Computed values

## elementary step AlFI₂* → AlFI* + I* at the Al/Rh-terminated (110) surface of RhAl
harmonic transition-state theory on optB88-vdW//rev-vdW-DF2 results
remark: the same calculation in rev-vdW-DF2 missed its lab check on barriers; a pose with a barely broken bond is lower
lg(k_rev/s⁻¹) at 300 °C, site-normalised, unit coverages: 10.7

## SiClI* → SiI* + Cl* on the Si-terminated tetragonal MoSi₂(112) surface
harmonic transition-state theory on r2SCAN+rVV10//rev-vdW-DF2 results
remark: the same calculation in rev-vdW-DF2 missed its lab check on barriers; the surface itself rearranges
lg(k_rev/s⁻¹) at 300 °C, site-normalised, unit coverages: 5.9

## the reaction NH3* → NH2* + H* on Mo(321) precovered with 9.0 C per nm², 1.11 nm² cell
harmonic transition-state theory on rev-vdW-DF2 results
remark: this method missed its lab check on clean surfaces' barriers; the surface itself rearranges; the layer rearranges into a higher form than its reference, and a lower one may exist; the search may have missed a lower arrangement of the layer; may include a further rebuilding of the surface
lg(k_rev/s⁻¹) at 300 °C, site-normalised, unit coverages: -0.1

## Hf(NH₂)I₂* fragmentation step giving HfI₂* + NH₂* on a HfN(100) slab with an Hf/N mixed termination
harmonic transition-state theory on optB88-vdW//rev-vdW-DF2 results
remark: the same calculation in rev-vdW-DF2 missed its lab check on barriers; the program warned about an electronic state
lg(k_rev/s⁻¹) at 300 °C, site-normalised, unit coverages: 9.3

## the reaction RuO(CH2CHCHCH2)* → Ru(CH2CHCHCH2)* + O* on Ru(10-15)
harmonic transition-state theory on optB88-vdW//rev-vdW-DF2 results
remark: the same calculation in rev-vdW-DF2 missed its lab check on barriers
lg(k_rev/s⁻¹) at 300 °C, site-normalised, unit coverages: 6.1

## reaction Ti(N(CH3)2)2* + H* → Ti(N(CH3)2)* + HN(CH3)2* on Al-terminated Al3Ti(110)
harmonic transition-state theory on optB88-vdW//rev-vdW-DF2 results
remark: the same calculation in rev-vdW-DF2 missed its lab check on barriers; the program warned about an electronic state; the saddle is only one stage's, and another may be higher; DFT didn't follow the whole path
lg(k_rev/s⁻¹) at 300 °C, site-normalised, unit coverages: 8.1

## the reaction CH3N(CH3)CH2CH(CH2)O* → CH3N(CH3)CH2CHCH2* + O* on Al-terminated θ-CuAl2(001)
harmonic transition-state theory on r2SCAN+rVV10//rev-vdW-DF2 results
remark: the same calculation in rev-vdW-DF2 missed its lab check on barriers
lg(k_rev/s⁻¹) at 300 °C, site-normalised, unit coverages: 0.1

## Mo(NH₂)(CO)₃* → Mo(NH₂)(CO)₂* + CO* on the Mo/N-terminated β-Mo₂N(001) surface
harmonic transition-state theory on rev-vdW-DF2 results
remark: this method missed its lab check on barriers; the surface itself rearranges
lg(k_rev/s⁻¹) at 300 °C, site-normalised, unit coverages: 3.2